rutile SnO2 in P42/mnm, No. 136, substitutional zinc on the tin site paired with substitutional niobium on the tin site, most stable configuration of each charge state by HSEsol (remark: not checked against measurements) -> transition level above valence band (+1/0) 0.34 eV, pressure coefficient of the transition level's height above the valence band (+1/0) -4 meV/GPa, pressure coefficient of the transition level's depth below the conduction band (+1/0) 58 meV/GPa